Calculated properties

formula & space group & system & theory & remark & result & experiment \\
\hline
TbAl$_{4}$(001) slab & Imma, orthorhombic & a half layer of Al termination above TbAl & r2SCAN meta-GGA & - & γ$_{surf}$ 1.26 J/m² & - \\
Ba4B2ON4 & Cmce & N on O's site & r2SCAN with HSE06 band edges & - & E(+/0) - E$_{VBM}$ 0.72 eV; donor ionization energy (+/0) 3.28 eV; acceptor ionization energy (0/-) 1.79 eV; E$_{CBM}$ - E(0/-) 2.22 eV & - \\
MoRu$_{7}$ & P-6m2, hexagonal & single manganese impurity atom & r2SCAN meta-GGA & it replaces Ru & enthalpy of solution at saturation 0.36 eV; relaxation volume ΔV$_{rel}$ -0.2 Å³ per solute atom; solute magnetic moment 3.2 Bohr magnetons & - \\
Sc$_{3}$N$_{2}$(10-11) slab & P-3m1, trigonal & Sc termination above N & r2SCAN meta-GGA & - & γ$_{surf}$ 1.65 J/m² & - \\
Cd$_{3}$Se$_{2}$S & Cc, monoclinic & S-on-Cd antisite defect (S$_{\mathrm{Cd}}$), site 4a at 0.02 0.42 0.01 & r2SCAN+rVV10 with HSE06 band edges & - & E(2+/+) - E$_{VBM}$ 0.08 eV; E$_{CBM}$ - E(2+/+) 1.61 eV; E(+/0) - E$_{VBM}$ 0.41 eV; donor ionization energy (+/0) 1.28 eV; acceptor ionization energy (0/-) 1.30 eV; E$_{CBM}$ - E(0/-) 0.39 eV & - \\
Hf$_{x}$Sc$_{1-x}$Ge$_{2}$ (x = 0.5) & Cmcm, orthorhombic & disordered solid solution & r2SCAN meta-GGA & - & cell volume per atom 18.0 Å^3/atom & - \\
AgCuS (silver copper sulfide) & Pnma, orthorhombic & Cu vacancy (V$_{\mathrm{Cu}}$) & HSE06 hybrid DFT & - & acceptor ionization energy (0/-) 0.03 eV; E$_{CBM}$ - E(0/-) 1.19 eV & - \\
FeCr$_{2}$Te$_{4}$(100) slab & C2/m, monoclinic & a half layer of Cr termination above 2 Te & r2SCAN meta-GGA & - & γ$_{surf}$ 0.36 J/m² & - \\
Ni2PtTe6 & C2/m & - & r2SCAN+rVV10 & - & minimum interlayer atom–atom distance 3.46 angstrom & - \\
BiScS3 & P21/m & (001) surface, ending in S over Bi & r2SCAN+rVV10 & - & γ$_{surf}$ 0.37 J/m² & - \\
CdS (cadmium sulphide) & P6$_{3}$mc, hexagonal & (21-30) facet, a half layer of CdS termination above CdS, from the bulk band edges & r2SCAN+rVV10 & - & ionization energy 6.34 eV & CdS (phase not stated): ionisation energy 7.26 eV (photothreshold) \\
Rb$_{2}$PbO$_{3}$ & Pnma, orthorhombic & Cr substitutional on Pb (Cr$_{\mathrm{Pb}}$), in the growth that favours it most & r2SCAN with HSE06 band edges & further charges may be stable & defect formation energy at mid-gap 1.02 eV & - \\
Pb$_{3}$ZrTi$_{2}$O$_{9}$ & Cm, monoclinic & - & r2SCAN with HSE06 band edges & only lower bounds & n-type doping limit below the CBM 0.97 eV & - \\
CdGaON & Pca2$_{1}$, orthorhombic & H interstitial (H$_{\mathrm{i}}$), in the growth that favours it most & r2SCAN with HSE06 band edges & - & formation energy in the +1 charge state with the Fermi level at the valence band maximum -0.61 eV; formation energy in the 0 charge state with the Fermi level at the valence band maximum 1.03 eV & - \\
KCuZrSe$_{3}$ & Cmcm, orthorhombic & - & r2SCAN with HSE06 band edges & only lower bounds & p-type Fermi-level pinning energy relative to the valence band maximum -0.62 eV; n-type doping limit below the CBM -0.07 eV & - \\
orthorhombic dicalcium germanide(100) slab & - & Ca termination above Ca, from the bulk band edges & HSE06 hybrid DFT & - & conduction band minimum below the vacuum level 1.72 eV & - \\